Computed values

r2SCAN predicts that PbSn₂ZnS₄ (space group Cm) has a minimum distance from Pb to its nearest neighbors of 2.724 Å and a maximum distance from Pb to its first-shell neighbors of 3.334 Å.